According to r²SCAN+rVV10, Au replacing Ni (Au<sub>Ni</sub>) in FeNiZn<sub>2</sub> (No. 123) (1 in 8) has a D(E) averaged from about 0.4 eV below to about 0.4 eV above E<sub>F</sub> of 0.477 states/eV per atom, a degree of spin polarisation around E<sub>F</sub> of -37.15 %, a total spin moment m<sub>s</sub> of the cell of 19.9 μB and a highest spin moment of any atom of 2.824 μB.
According to r²SCAN, the (001) face of epsilon1-Cu<sub>3</sub>Ge (No. 59) (13.5 Å film) has a mean nearest-neighbour distance of 2.542 Å, a slab thickness between the outermost nuclei of 11.90 Å and a shortest interatomic distance of 2.520 Å.